SiC₂N₄ (111) (Pn3̄m)/Sr₃V₂O₈ (0001) (R3̄m) junction
functional: r2SCAN+rVV10
interface separation energy: 1.30 J/m²
shortest distance across the interface: 1.79 angstrom
interface dipole potential step ΔV: 3.20 eV

Ti₂AlC (0001) (P6₃/mmc)/Zn₃P₂ (101) (P4₂/nmc) junction
functional: r2SCAN+rVV10
remark: this method failed a lab check: work of separation
interface separation energy: 2.92 J/m²

Cmcm CaAg(111) on P63/mmc V2AlC(0001)
functional: r2SCAN+rVV10
interface separation energy: 2.45 J/m²
shortest distance across the interface: 2.63 angstrom
Φ(film) − Φ(substrate): -1.75 eV

ThCl₄ (001) (I4₁/amd)/AuBr (001) (P4₂/ncm) junction
functional: r2SCAN+rVV10
interface separation energy: 0.19 J/m²
shortest distance across the interface: 3.34 angstrom
interface dipole potential step ΔV: 0.71 eV